Calculated properties

When metastable IrAl(110)/O-terminated α-quartz SiO2(0001) coincidence interface with S substituting for Ir (solute in place of Ir, 1.0 Å away from the interface plane, areal density one solute per 1.27 nm², 10:6 cell matching, rotation angle 0°, SiO2 in-plane strains of 1.4% and -0.6%) is calculated with r2SCAN meta-GGA (remark: not checked against measurements; an idealized interface, with no sites tried inside the SiO2; the partner has distorted; the clean interface may be only metastable; the host has moments that may be an artifact; the solute relaxes over 1 Å off that site), the E_seg relative to a substitutional site in bulk IrAl (negative if bound) is -3.98 eV. We ran r2SCAN meta-GGA on Cl substituting for Ir at the Σ3 (112)[1-10] symmetric tilt grain boundary in CsCl-type IrAl (substituting on the most open Ir site, one solute atom per 0.88 nm²) (remark: not checked against measurements) and found that its E_seg relative to a substitutional site in bulk IrAl (negative if bound) is 0.00 eV.